Calculated properties

the gas-phase reaction Ti(NH2)2Br2 + NH3 → Ti(NH2)3Br + HBr was studied in PW6B95-D3(BJ)//ωB97X-D3(BJ) (remark: the same calculation in ωB97M-V missed its lab check on activation energies; the saddle lies below the separated products), where its enthalpy barrier at 298 K with respect to the free reactants on the singlet potential energy surface equals 55.4 kJ/mol.
A substitutional Zn dopant (Zn_C) in cubic diamond (carbon) (charge -1, spin 1/2, about C3v symmetry, nucleus: C with 4 C at 1.53 to 1.55 Å, 2.35 Å from the atom with the most spin, mean of 3 alike) was studied in HSE, where its smallest-magnitude principal component of the carbon-13 HFC tensor equals 24.1 MHz, its A(¹³C) principal value (second largest in magnitude) equals 24.4 MHz, its ¹³C hyperfine principal value A_zz (largest in magnitude) equals 38.6 MHz and its core-polarization correction to the ¹³C Fermi-contact hyperfine coupling equals -4.59 MHz.
Within LAK on r2SCAN geometries, an In atom (bonded to 6 O at 2.11 to 2.29 Å) (the higher in coupling of 2 such) in a-InGaO (In:Ga = 3:1) (defect-free, melt-quenched sample 5) (remark: such values missed their lab check, which had only other elements; a learned potential made the glass; the sign means little, as η is near 1) is found to have a ¹¹⁵In C_Q of 150 MHz.
Within r2SCAN on r2SCAN+rVV10 geometries, a surface Ru atom (bonded to H and 9 Ru; level with the adsorbate-free surface's top heavy atom) beside intact adsorbed W(NtBu)2(NMe2)2 on pristine Ru(0001) (surface coverage 0.63 nm⁻²) (remark: partly dissociated, with a bond stretched by over 18%; at best metastable, as a reacted form is lower) is found to have an atoms-in-molecules (AIM) charge on Ru in the ground state of -0.02 e and a QTAIM charge of Ru in the presence of the core hole, including the hole's charge of -0.29 e.
the vapor-phase abstraction reaction of Nb(CH3O)5 with oxygen atoms producing Nb(CH3O)4(HCHO) and OH was studied in ωB97M-V//ωB97X-D3(BJ) (remark: this method missed its lab check on activation energies), where its 298 K activation enthalpy for the triplet channel measured from the separated-reactant asymptote equals -30.6 kJ/mol.
atomic H on the (110) facet of RuSi in the CsCl structure, Ru/Si-terminated, precovered with 12.3 O per square nanometre (simulation cell of 0.97 nm² in the surface plane) was studied in rev-vdW-DF2 (remark: the surface itself rearranges; an adsorbed state may be short-lived; the layer has a lower arrangement that the search missed; the search may have missed a lower arrangement of the layer; may include a further rebuilding of the surface), where its q_Bader(ads) equals -0.16 e, its adsorption-induced work function shift Δφ equals -0.11 eV and its ω_max of the adsorbate (harmonic) equals 1449 cm⁻¹.
the reaction CCF2* → CF2* + C* on Rh(100) was studied in optB88-vdW//rev-vdW-DF2 (remark: the same calculation in rev-vdW-DF2 missed its lab check), where its forward activation barrier from the adsorbed reactant equals 1.00 eV.
a regular Sn-Al bond with added 2 H near the interface of amorphous Al2O3 on SnO(001) (in the SnO, 0.7 Å away from interface 1) was studied in HSE06+D3(BJ) (remark: one site in one model; one charge is only metastable; the passivant doesn't stay bonded at the defect; the defect moves or rebonds away from this site; this method missed its lab check), where its energy of the +2/0 transition level relative to the valence-band edge of SnO equals 1.01 eV.